Calculated properties

Formula & Symmetry & System & Functional & Remark & Result \\
\hline
cubic diamond (C) & - & substitutional W (WC), neutral defect with 2 unpaired electrons, concentration 1 × 10²⁰ cm⁻³, T = 300 K, RTA & r2SCAN + T-matrix and Boltzmann transport & this method missed its lab check; leaves out scattering by the defect's spin or reorientation & phonon frequency at 50% thermal conductivity accumulation 13 THz; phonon mean free path at 50% cumulative thermal conductivity 120 nm \\
RhSi & Pnma & (100) facet, outer planes as cut: Rh2/Si/Si/Rh2 at depths of 0.0/1.0/1.8/2.8 Å, axes: 5.6 × 3.1 × 6.4 Å & RPBE//rev-vdW-DF2 & not checked against measurements & WF 4.27 eV \\